{"compound": "NbCo4Al", "space_group": "F-43m", "method": "LAK", "calculated band-gap energy [eV]": 0.00}
{"compound": "ZrMo3CN3", "space_group": "P3m1", "method": "SevenNet-l3i5 (machine-learned potential)", "remark": "without LO-TO splitting", "ω_max(Γ) [cm-1]": 603}